{"formula": "nonpolar orthorhombic Pbcn polymorph of HfO2 at an Mg cation fraction of 3.12% and a compensating O-vacancy site fraction of 1.56%", "case": "clamped to the polar phase's (001) plane at -2% biaxial strain, in its own lowest orientation, one quasi-random Hf31MgO63 cell", "xc": "r2SCAN+rVV10", "effective coordination number of magnesium": 4.9, "d_mean(Mg), bond length [angstrom]": 2.023, "effective coordination number of hafnium": 5.7, "d_mean(Hf), bond length [angstrom]": 2.071, "effective coordination number of oxygen": 2.9, "d_mean(O), bond length [angstrom]": 2.070}
{"formula": "P21/c ZrO2 with 3.12% of the cations replaced by Mg, charge-balanced by O vacancies at 1.56% site concentration", "case": "clamped to the polar phase's (001) plane at +1% biaxial strain, in its own lowest orientation, one quasi-random Zr31MgO63 cell", "xc": "r2SCAN+rVV10", "effective coordination number of magnesium": 5.7, "d_mean(Mg), bond length [angstrom]": 2.120, "effective coordination number of zirconium": 6.7, "d_mean(Zr), bond length [angstrom]": 2.145, "effective coordination number of oxygen": 3.4, "d_mean(O), bond length [angstrom]": 2.146}